Task: estimate the r2SCAN result for SnIn$_2$La (P4/mmm, tetragonal) (using the LaSnPb$_2$ cell parameters) (remark: doubtful).
Answer: density of electronic states g(E) within roughly 0.2 eV on either side of the Fermi level 0.639 states/eV per atom and average Fermi velocity 5.611 10⁵ m/s